Computed values

Calculations on the reaction MoCp(CO)3* → Mo(CO)3* + (Cp)* on Mo(110) with RPBE//rev-vdW-DF2 (remark: DFT didn't follow the whole path) yield an activation barrier relative to the adsorbed reactant of 2.91 eV.
Calculations on *CH2NCH2CH2N → *CHNCH2CH2N + *H on the Al/Ni-terminated NiAl(110) facet with optB88-vdW//rev-vdW-DF2 (remark: the same calculation in rev-vdW-DF2 missed its lab check) yield an activation barrier relative to the adsorbed reactant of 0.86 eV.